r²SCAN+rVV10 run on In2GeTe (P-4m2) finished: V/N = 32.2 Å3/atom
HSE06 with spin-orbit coupling where it matters, at 300 K run on Cu2ZnSiTe2S2 (C2, monoclinic), carriers: holes finished: m*_DOS,h (HSE06) = 0.61 mₑ
r2SCAN run on ScCoC2(001) slab (P4/nmm, tetragonal), without spin polarization finished: E_vac − EF = 3.47 eV
r2SCAN run on Na2BaGeO4(100) slab (P2_13, cubic) (remark: perhaps lowered by a distortion) finished: surface energy = 0.54 J/m2
r2SCAN run on Pr3Re2O9(113) slab (P-1, triclinic) finished: E_vac − EF = 4.44 eV
r²SCAN+rVV10 run on AgMg2GaS4 (I-42m, tetragonal) finished: computed E_gap = 2.62 eV
HSE06 run on Ca4SiP4 (P-43n, cubic) finished: computed Eg^dir = 1.93 eV
r2SCAN run on Cu3AsSe4 (Pmn21) finished: G = 28 GPa, E-modulus = 74 GPa; vs lab value: Cu3AsSe4 (I-42m): shear modulus 25.2 GPa (298 K, ultrasound), Young's modulus 70 GPa (298 K)
r²SCAN+U run on CoTe2O5 (Pnma, orthorhombic) finished: ρ_calc = 5.55 g cm⁻³, energy relative to competing phases = 14 meV atom⁻¹
r²SCAN+rVV10 run on Ba2Rh2In (C2/c), (11-1) surface finished: E_vac − EF = 2.49 eV
r2SCAN run on KBePO4(011) slab (Pna2_1, orthorhombic) finished: surface energy = 0.69 J/m2
HSE06 with spin-orbit coupling where it matters, at 300 K run on Ba2Ge2Te5 (Pna2_1, orthorhombic) finished: m*_DOS,h (HSE06) = 1.86 mₑ